Computed values

Crystal & Symmetry & Functional & Remark & Energy of mixing from Ca6Pt2Au and Ca6Cu2Au in the P-31m structure [meV/atom] \\
\hline
Ca₆CuPtAu & P312 & LDA & doubtful: it includes the strain energy of another functional's geometry & -6.415 \\